Calculated properties

When a surface Al atom (bonded to F and 4 O, and to N of the adsorbate; 1.7 Å below the adsorbate-free surface's top heavy atom) beside intact adsorbed HNMe2 on a-Al$_{2}$O$_{3}$ (7.2 F/nm²) (coverage 0.90 per nm²) is calculated with r2SCAN on r2SCAN+rVV10 geometries (remark: one small patch, and a learned potential made the glass; the surface is metastable, as it has a lower form), the ground-state Bader charge of Al is 2.51 e and the QTAIM charge of Al in the presence of the core hole, including the hole's charge is 2.93 e.

We ran DFT (r2SCAN) on the complex formed by Mg on the Al site and a vacancy on the N sublattice in wurtzite aluminum nitride (P6$_{3}$mc) (charge 0) (remark: the vacancy's electrons may be shared out unevenly) and found that its mean Bader charge on the 2 Al atoms in the lower-valued of 2 groups at 2.4 Å from the defect centre is 1.79 e, its Bader charge on a single Al atom at 2.4 Å from the defect centre, the higher of 2 distinct values there is 1.99 e, its N Bader charge averaged over 3 atoms located 2.5 Å from the center of the defect is -2.37 e, its Bader atomic charge at a single N site (distance to defect centre: 2.9 Å) is -2.41 e, its N Bader charge averaged over 2 atoms located 3.2 Å from the center of the defect is -2.40 e and its Al Bader charge averaged over 2 atoms located 3.2 Å from the center of the defect is 2.40 e.

When a surface Al atom (bonded to 6 Ru and 4 Al, and to Ga of the adsorbate; 0.1 Å below the adsorbate-free surface's top heavy atom) beside intact adsorbed GaMe3 on pristine RuAl(110) (coverage 1.00 per nm²) is calculated with r2SCAN on r2SCAN+rVV10 geometries (remark: at best metastable, as a reacted form is lower), the ground-state Bader charge of Al is 1.80 e and the QTAIM charge of Al in the presence of the core hole, including the hole's charge is 0.28 e.